Simulation summary

Task: estimate the HISS result for a Si dangling bond (backed by two O and one Si) near the interface of SiO2 on Si0.75Ge0.25(110) strained to Si (1.4 Å into the amorphous SiO2 from interface 1, total charge 0, reaction: Si-H + HCl → Si-Cl + H2) (remark: one path at one site in one model; the products have a lower arrangement; not checked against measurements).
Answer: energy of the final state relative to the neutral passivated site alone and HCl in the gas 0.16 eV

Q: What does r2SCAN meta-GGA give for Si dangling bond back-bonded to two Si and one O near the Al₂O₃/Si(001) interface (0.6 Å into the Si from interface 1, the upper (001) face of Si against Al2O3, total charge 0, reaction: among the atoms of Si-H + HCl, a step that breaks Si-H and O-H and forms Si-Cl, Al-O and H-H) (remark: one path at one site in one model; the products have a lower arrangement; not checked against measurements)?
A: The energy of the final state relative to the neutral passivated site alone and HCl in the gas is 0.47 eV.